Simulation summary

Formula & Symmetry & System & Method & Remark & Result \\
\hline
Ir$_{3}$B$_{2}$ & Fdd2, no. 43 & neutral Ir vacancy (site 1 of 2), calculated in a cell of 30 atoms & hybrid DFT (HSE06) & - & density of states within about 0.4 eV of the Fermi level 0.360 states/eV per atom \\
MnRaSbF & P4/nmm, no. 129 & (100) face, slab thickness = 6.7 Å & DFT (r2SCAN) & not the ground state & magnetic moment 0.92 μB/atom \\
Ru$_{2}$Ag$_{3}$LiO$_{6}$ & C2/m, no. 12 & (010) face, slab thickness = 8.9 Å & DFT (r2SCAN) & - & surface energy 1.51 J/m2 \\
BaZn2Sb2 & P-3m1 & (11-20) surface, 6.8 Å film & DFT (r2SCAN) & - & electron affinity 2.84 eV \\